Simulation summary

BiGaO3 [P21/c], (001) surface, 11.3 Å film
functional: vdW-DF-C09
ionization energy: 5.8 eV

Mg2Ga2S2Se3 [P-3m1], sheet, 1 layer
functional: r2SCAN+D3(BJ)
ionization energy: 5.1 eV

hashemite (BaCrO₄), (100) surface, thickness t = 4.5 Å
functional: HSEsol
ionization energy: 7.8 eV

PbSnSSe [Pm], sheet, 1 layer
functional: rVV10
remark: doubtful
ionization energy: 5.1 eV

BiSbSe3 [Pmn21], sheet, 1 layer
functional: SG4
remark: doubtful
ionization energy: 5.1 eV

Ba₂CrO₃F [P4/nmm, no. 129], (100) surface, thickness t = 7.9 Å
functional: r²SCAN
ionization energy: 2.3 eV

Pb₂CdSTe₂ [P3̄m1, no. 164], (112̄0) surface, thickness t = 6.5 Å
functional: r²SCAN
ionization energy: 4.7 eV

Rb₂ZrBr₆ [Fm3̄m, no. 225], (111) surface, thickness t = 18.4 Å
functional: TASK
ionization energy: 6.8 eV

SrAg₂Te₂ [I4/mmm, no. 139], (100) surface, thickness t = 8.4 Å
functional: HISS
ionization energy: 4.6 eV

Fr₅AuBr₄ [I4/mmm, no. 139], (100) surface, thickness t = 5.2 Å
functional: HSE
ionization energy: 4.7 eV

Cd2HgTe3 [Imm2], (010) surface, 6.9 Å film
functional: MS-PBEl
ionization energy: 5.0 eV

YAgS₂ [P4̄2₁m, no. 113], (001) surface, thickness t = 12.2 Å
functional: HISS
ionization energy: 6.2 eV

Mg₃Se₂Te [Cc, no. 9], (010) surface, thickness t = 13.0 Å
functional: HSE
ionization energy: 6.6 eV

K2HfH6 [P-62m], (10-10) surface, 16.3 Å film
functional: TASK
ionization energy: 3.8 eV

ordered W₀.₂Mo₀.₈S₀.₈Se₁.₂, atomically thin sheet
functional: HISS
remark: doubtful
ionization energy: 6.2 eV

NaSbS₂, (001) slab, t ≈ 11 Å, outermost Na atoms replaced with Tl
functional: BEEF-vdW
ionization energy: 4.4 eV